We ran DD-PBE0 on HSE06 geometries on the P_Hf defect in monoclinic HfO2 (space group P21/c) (charge 0, spin 1/2, about C1 symmetry, nucleus: Hf with 7 O at 2.03 to 2.23 Å, 3.44 Å from the atom with the most spin) (remark: this charge is never the stable one; the isotropic part lacks core polarization) and found that its ¹⁷⁷Hf isotropic hyperfine parameter a_iso is 14.0 MHz and its ¹⁷⁷Hf dipolar HFC A_dip (A∥ = A_iso + 2A_dip) is 1.66 MHz.